Simulation summary

## HfZrNbN2 in R3m
r²SCAN results
lattice constant a: 3.191 Å
lattice constant c: 23.00 Å

## W3Mo3RuIr in R3, Pt substituting for Ir, 1 in 4
r²SCAN results
lattice constant a: 7.040 Å
lattice constant c: 8.616 Å
mean distance from the doped site to its 12 nearest neighbours: 2.801 Å
change in volume per atom: 0.205 %

## MgLaNi2P2 in P-3m1
r²SCAN results
lattice constant a: 3.974 Å
lattice constant c: 7.024 Å
density: 5.922 g/cm³
mean distance to the nearest neighbour: 2.482 Å
shortest distance between two atoms: 2.312 Å

## hexagonal Sr2PdGa3 in P-6m2, No. 187
r²SCAN results
lattice constant a: 4.329 Å
lattice constant c: 9.356 Å

## monoclinic Pt3Pd4Au in C2/m, No. 12
r²SCAN results
lattice constant a: 8.829 Å
lattice constant b: 3.932 Å
lattice constant c: 7.904 Å

## tetragonal MgLa2Zn4Si3 in P-4m2, No. 115, nickel-on-zinc substitution (site 3 of 3), 25% Ni
r²SCAN results
lattice constant a: 4.219 Å
lattice constant c: 10.43 Å
mean distance from the doped site to its 5 nearest neighbours: 2.415 Å
change in volume per atom: -3.446 %

## beta-MgMoO4 in C2/m
HSE results
lattice constant a: 10.30 Å
lattice constant b: 9.309 Å
lattice constant c: 7.026 Å
β of the conventional cell: 106.7 °

## monoclinic AgNCO in P21/m, No. 11, hydrogen-on-oxygen substitution, 1 in 8
r²SCAN+D3(BJ) results
lattice constant a: 3.254 Å
lattice constant b: 6.222 Å
lattice constant c: 5.602 Å
mean distance from the doped site to its nearest neighbour: 1.066 Å
change in volume per atom: -0.111 %